Mg3NbCo8 [P3m1] / DFT-r2SCAN / electrons per atom (filled shells, Nb 4d) 4.6 / band centre from the Fermi level (filled shells, Nb 4d) -2.60 eV / electrons per atom (filled shells, Co 3d) 7.8 / band centre from the Fermi level (filled shells, Co 3d) -2.77 eV
Rb2InSb2 [C2/m] / r2SCAN+rVV10 / electrons per atom (filled shells, Rb 4p) 6.0 / band centre from the Fermi level (filled shells, Rb 4p) -12.39 eV / electrons per atom (filled shells, In 5s) 1.2 / band centre from the Fermi level (filled shells, In 5s) -5.93 eV / electrons per atom (filled shells, In 5p) 1.9 / electrons per atom (filled shells, Sb 5s) 1.7
tetragonal NbCo3Ga2 [No. 123] / DFT-r2SCAN / unscreened plasma energy of free electrons 4.14 eV / least unscreened plasma energy over polarisations 2.77 eV / lowest plasmon 19.34 eV / sunlight absorbed by an opaque piece 45 % / daylight through a 10 nm film 24 % / width of hyperbolic range 0.00 eV
Tl2LaBiSe4 [P2/m] / r2SCAN+rVV10 / theoretical least direct gap with spin-orbit coupling 0.63 eV
orthorhombic MnCu5Al6 [No. 71] / DFT-r2SCAN / site moments (Mn) 2.41 μB
K3Pb2PaO6 [P-3m1] / DFT-r2SCAN / hole mass (in the ab plane) 2.3 m_e / hole mass (along c) 1.5 m_e
MnGaB [Cmmm] / DFT-r2SCAN / energy of formation -0.23 eV per atom
Co(NH3)2Cl2 [C2/m] / r2SCAN+U+rVV10 / elastic constant (C44) 11.7 GPa / elastic constant (C55) 7.2 GPa / elastic constant (C66) 13.0 GPa / elastic constant (C15) 0.1 GPa / elastic constant (C25) 1.7 GPa / elastic constant (C35) -0.3 GPa